Calculated properties

Zr5CN4 (I4/mmm), (110) surface, 9.2 Å film | DFT-LDA | electronic DOS in a window of about ±0.2 eV centered on the Fermi energy: 0.327 states/eV per atom
BiSbCr2O6 (R3, no. 146) | MACE-MPA-0 (machine-learned potential) (remark: doubtful: the cell and its end members may not have kept one structure) | ΔH_mix relative to BiCrO3 (R32) and SbCrO3 (R32): -2.929 meV per atom
Li2Si (R-3m), Zn substituting for Li (11-fold site), 1 in 16 | GGA-PBEsol | unit cell dimension a: 4.326 Å | c-axis length: 18.08 Å | average nearest-neighbor distance at the 11-coordinate dopant site: 2.828 Å | ΔV/V (per-atom volumes): -2.217 %
Ge3SSeTe (P3m1, no. 156), neutral vacant Se site, 24-atom cell, chemical potentials of the pure elements | GGA-PBE (remark: doubtful: it includes the strain energy of another functional's geometry) | formation enthalpy: 1.77 eV
SnSb2Te4 (C2/m, no. 12) | SCAN (remark: doubtful: the cells may differ in a second way, such as a distortion that only some of them made, so their differences needn't come from the stated change) | electronic DOS in a window of about ±0.4 eV centered on the Fermi energy: 0.349 states/eV per atom
SnTe (I4/mmm), In substituting for Sn, under +1% of biaxial strain in the (001) plane, 1 in 16 | GGA-PBEsol | unit cell dimension a: 4.485 Å | c-axis length: 6.277 Å | average nearest-neighbor distance at the 6-coordinate dopant site: 3.189 Å | ΔV/V (per-atom volumes): 0.110 %
Cs2Se3 (Cmc21) | GGA-PBE | conduction-band effective mass: 0.55 m0
Ta-Al compound TaAl (P4/mmm, no. 123), neutral N interstitial, supercell of 32 atoms, under tantalum-rich conditions | MACE-MPA-0 (machine-learned potential) | formation enthalpy: -1.37 eV
dhcp Al (P63/mmc), (10-10) surface, 9.9 Å film | GGA-PBE | electron work function: 4.08 eV; vs expt.: Al (phase not stated): work function = 4.28 eV (electrode, literature value used for barrier calculation)
TaV2B6 (tantalum vanadium boride) (R-3m, no. 166) | rev-vdW-DF2 | electronic DOS in a window of about ±0.4 eV centered on the Fermi energy: 0.434 states/eV per atom | ω_max(Γ) of the simulation cell: 907.5 cm^-1
Ni-Cu-Al compound NiCuAl3 (P-3m1, no. 164), substitutional Li impurity at the Cu site, substitution level 1/6 | SCAN | electronic DOS in a window of about ±0.4 eV centered on the Fermi energy: 0.197 states/eV per atom
ordered GeS0.25Te0.625Se0.125, freestanding sheet | revTPSS (remark: doubtful: it includes the strain energy of another functional's geometry) | ΔE_mix vs. isostructural 2D Ge4SSe3 and 2D Ge4STe3: 6.931 meV per atom
ordered Sn0.75Si0.25O2 (C2, no. 5) | r²SCAN | average nearest-neighbor distance around Sn (CN = 4): 2.052 Å
ordered Ga0.5Al0.5N (Cm, no. 8), neutral vacant N site (site 1 of 6), calculated in a cell of 36 atoms | GGA-PBEsol | average displacement of first-nearest-neighbor atoms away from the defect site: -0.085 Å | largest displacement of a host atom: 0.133 Å
AlInGa2Zn2O8 (C2/m) | r2SCAN+D4 | mean atomic volume: 10.6 Å³/atom
InAl3Ga2N6 (indium aluminum gallium nitride) (Cm, no. 8) | GGA-PBE | ΔH_mix relative to InGa5N6 (Cm) and InAl5N6 (Cm): 2.987 meV per atom
SrSiN2 (P2_1/c, no. 14), neutral vacant N site (3-fold site), 32-atom cell, chemical potentials of the pure elements | GGA-PBEsol | formation enthalpy: 4.42 eV
ZrVTe3S5 (P1) | GGA-PBE (remark: doubtful: this method may have relaxed the cell to another structure than the given one) | mean atomic volume: 25.6 Å³/atom
Sc-Hf compound ScHf3 (P6_3/mmc, no. 194) | rVV10 | electronic DOS in a window of about ±0.2 eV centered on the Fermi energy: 0.737 states/eV per atom
W-Al compound WAl5 (P6_322, no. 182), (10-10)-oriented surface, thickness t = 12.6 Å | EAM (force field) | specific surface energy: 1.40 J/m²
MnCoB2 (manganese cobalt boride) (Pmn2_1, no. 31), (100)-oriented surface, thickness t = 6.0 Å | GGA-PBE | specific surface energy: 2.94 J/m²
TaWS2Se2 (P3m1, no. 156) | PBE+D3(BJ) | unit cell dimension a: 3.286 Å | c-axis length: 24.77 Å
Ni(111), thickness t = 4.1 Å | r²SCAN | net spin moment: 0.74 μB per atom
Y-Sc-Cu compound YSc3Cu4 (Im-3m, no. 229) | PET-MAD-S 1.6 (machine-learned potential) | modulus of rigidity (Hill average): 39.63 GPa | Hill-averaged Young's modulus: 102.0 GPa | ω_max(Γ) of the simulation cell: 218.1 cm^-1 | ΔH_mix relative to YCu (Pm-3m) and ScCu (Pm-3m): 20.09 meV per atom
ordered LiTa0.5Nb0.5O3(010) (Amm2, no. 38), thickness t = 10.0 Å | DFT-LDA (remark: doubtful: it includes the strain energy of another functional's geometry) | specific surface energy: 0.42 J/m²
CsMgBr3 (cesium magnesium bromide) (R-3m, no. 166) | revTPSS (remark: doubtful: it includes the strain energy of another functional's geometry) | formation energy from the elements: -1.80 eV/atom
high quartz (SiO2) | r2SCAN+D3(BJ) (remark: doubtful: it includes the strain energy of another functional's geometry) | formation energy from the elements: -2.93 eV/atom; vs expt.: SiO2 (α-quartz, P3121): formation enthalpy = -217.5 kcal/mol (rotating-bomb calorimetry)
Na2ClBr (R-3m), (11-20) surface, 10.4 Å film | HSE03 | theoretical E_g (direct): 4.755 eV
NbMoS4 (niobium molybdenum sulfide) (C2/m, no. 12), freestanding sheet, 2 monolayers | PBE+D3(BJ) | electron work function: 6.02 eV
TlBS3(010) (P2_1/c, no. 14), thickness t = 11.8 Å | r²SCAN | mean nearest-neighbour (NN) spacing: 2.158 Å | slab thickness d between the centres of the outermost atoms: 9.704 Å | minimum atomic pair distance r_min: 1.900 Å
Hg2ZnTe3 (mercury zinc telluride) (C2, no. 5), substitutional In impurity at the Hg site, substitution level 1/8 | r²SCAN | unit cell dimension a: 7.397 Å | unit cell dimension b: 4.787 Å | c-axis length: 10.44 Å | average nearest-neighbor distance at the 2-coordinate dopant site: 2.892 Å | ΔV/V (per-atom volumes): -0.509 %
ordered AlSb0.25As0.75 (P-43m, no. 215) | GGA-PBE | formation energy from the elements: -0.38 eV/atom